[PBEsol] VHf₂C₃ (space group #10), Sc dopant on a Hf site (site 2 of 3), x_Sc = 25%: near-Fermi-level density of states (DOS, window half-width ≈ 0.4 eV) = 0.295 states/eV per atom
[PBEsol] Fe2CoNiAl4 (space group P4/mmm): near-Fermi-level density of states (DOS, window half-width ≈ 0.4 eV) = 0.542 states/eV per atom
[PBE] LiMg3Ag4 (space group Im-3m), Mn substituting for Li, 1 in 4: near-Fermi-level density of states (DOS, window half-width ≈ 0.4 eV) = 0.358 states/eV per atom, DOS spin polarization near EF = -17.32 %, M_tot per cell = 4.036 μ_B, max. atomic spin moment ms = 4.003 μ_B
[LDA] InAl₃Ni₄ (space group #229), Sn dopant on an In site, sublattice concentration 1/4: near-Fermi-level density of states (DOS, window half-width ≈ 0.4 eV) = 0.442 states/eV per atom
[PBE] Hf₅C₃N₂ (space group #12): near-Fermi-level density of states (DOS, window half-width ≈ 0.4 eV) = 0.230 states/eV per atom
[WC] NiPtCo (space group #129), Pd dopant on a Pt site, x_Pd = 25%: near-Fermi-level density of states (DOS, window half-width ≈ 0.4 eV) = 1.239 states/eV per atom, DOS spin polarization near EF = -54.63 %, M_tot per cell = 10.73 μ_B, max. atomic spin moment ms = 1.758 μ_B
[WC] VMoNi4 (space group C2/m): near-Fermi-level density of states (DOS, window half-width ≈ 0.4 eV) = 0.809 states/eV per atom
[PBEsol] RuRe (space group #166), neutral Re on the Ru site, supercell of 32 atoms: near-Fermi-level density of states (DOS, window half-width ≈ 0.4 eV) = 0.931 states/eV per atom